- GeIn₅ (Cmmm, No. 65): Meep, on r²SCAN WGP extinction ratio at 248 nm 14.5 dB, optical transmission through the wire-grid polarizer (WGP) at 248 nm 51 %